Si2AsP, nanosheet
functional: hybrid DFT (HSE06)
remark: doubtful: it includes the strain energy of another functional's geometry
mixing enthalpy ΔH_mix with respect to SiP and SiAs in the same 2D structure: 4.601 meV atom⁻¹